DFT results

Compound  Space group  Functional  Plasma frequency [eV]  Rms Fermi velocity [×10⁵ m/s]  Resistivity times mean free path [×10⁻¹⁶ Ω m²]  Lowest plasma frequency [eV]  Highest plasma frequency [eV]  Resistivity times mean free path along best axis [×10⁻¹⁶ Ω m²]
Y3SnSe2  Immm  r²SCAN+rVV10  3.80  7.10  24.5  3.62  4.09  22.4
Ba2CaSn2  C2/m, monoclinic  r2SCAN  0.33  1.70  814  0.18  0.40  543
La5Au2  C2/c, monoclinic  r2SCAN  1.88  2.11  31.7  1.77  1.96  28.9
YNi2Ga  Pmma, orthorhombic  r2SCAN  4.24  4.71  13.6  3.78  4.73  10.6
Zr3Ni3Ga8  C2/m, monoclinic  r2SCAN  2.70  2.62  20.4  2.20  2.98  17.7
Mn3Ni3Sn2  R3m  r2SCAN  3.29  3.53  18.0  2.63  3.58  15.1
MnFe5Rh6  Cmmm, orthorhombic  r2SCAN  4.93  4.63  14.2  4.80  5.09  12.2
Zr3S  Cmcm, orthorhombic  r2SCAN  2.60  3.20  24.8  2.49  2.68  22.8
Zr3InN  C2/m  r2SCAN  2.03  2.82  36.6  1.80  2.37  28.7
Hf4Co2Zn5  P2/m, monoclinic  r2SCAN  2.80  3.05  20.7  2.27  3.46  15.7
Sr2Pd6Ge3  P-62m  r2SCAN  3.33  4.58  21.5  2.91  4.04  14.9
Ca3NiP2  Pnma, orthorhombic  r2SCAN  0.41  1.28  436  0.21  0.63  213
V2MnIr2CuAl2  P-4m2, tetragonal  r2SCAN  1.93  2.16  31.7  1.92  1.94  30.6
CaIr5P2  Immm  r2SCAN  3.73  4.16  16.1  3.10  4.09  13.1
LaY3Pt8  P3m1, trigonal  r2SCAN  2.64  3.28  25.9  2.21  3.33  17.0
BaScP  P4/nmm, tetragonal  r²SCAN+rVV10  1.65  2.30  47.5  1.50  1.93  36.5